DFT results

| crystal | symmetry | method | result |
|---|---|---|---|
| monoclinic GeSiO4 | No. 7 | PBEsol | mean distance from Ge to its 4 nearest neighbours 1.748 Å |
| monoclinic Mg2SnGeO6 | No. 8 | PBEsol | mean distance from Ge to its 4 nearest neighbours 1.811 Å; mean distance from Sn to its 4 nearest neighbours 2.050 Å |
| monoclinic Sn3SiGe | No. 6 | r²SCAN | mean distance from Ge to its 4 nearest neighbours 2.638 Å; mean distance from Si to its 4 nearest neighbours 2.606 Å |
| monoclinic Si2GeO6 | No. 5 | PBE | mean distance from Ge to its 4 nearest neighbours 1.755 Å; mean distance from Si to its 4 nearest neighbours 1.633 Å |
| monoclinic SnSi5Ge6 | No. 6 | r²SCAN | mean distance from Ge to its 4 nearest neighbours 2.444 Å |
| orthorhombic CoNi2Si3Ge3 | No. 44 | PBE | mean distance from Ge to its 4 nearest neighbours 2.409 Å |